DFT results

initially bare 4H-SiC(11-20), after adsorbing 11.2 H per nm², 1.07 nm² cell / r2SCAN+rVV10 (remark: from a provisional projection) / mean ICOHP of the intact back bonds to C before the modification (surface Si bonded to 1 H of the added atoms) -8.52 eV / mean ICOHP of the intact back bonds to C after the modification (surface Si bonded to 1 H of the added atoms) -7.08 eV